Calculated properties

With rev-vdW-DF2, we obtain for MeSH adsorbed on bare Ir(111) (coverage 0.98 per nm², intact) a shortest bond length between an S atom of the adsorbate and an Ir atom of the surface of 2.33 Å.